La<sub>2</sub>Cu<sub>6</sub>P<sub>3</sub> (space group P-62m); PBEsol; enthalpy of formation -0.63 eV atom⁻¹
CdIrSn<sub>2</sub> (space group Cmcm); r²SCAN; enthalpy of formation -0.17 eV atom⁻¹
Mn2FePt4Ni4 (space group Immm); r²SCAN; enthalpy of formation -0.29 eV atom⁻¹
InAu<sub>5</sub>Sb<sub>2</sub> (space group P2<sub>1</sub>/m); PET-OMAD-S (machine-learned potential); enthalpy of formation 0.01 eV atom⁻¹
ZrMn6AlIn4Sn (space group P-6m2); BEEF-vdW (remark: doubtful: it includes the strain energy of another functional's geometry); enthalpy of formation 0.05 eV atom⁻¹
Ca<sub>4</sub>GeTe<sub>3</sub>Se<sub>2</sub> (space group P1); HSE06; enthalpy of formation -1.56 eV atom⁻¹
Zn<sub>2</sub>Cr<sub>3</sub>AlSe<sub>8</sub> (space group R-3m); MACE-MPA-0 (machine-learned potential); enthalpy of formation -0.65 eV atom⁻¹
Ca2MgAu (space group P4/mmm); SG4 (remark: doubtful: it includes the strain energy of another functional's geometry); enthalpy of formation -0.38 eV atom⁻¹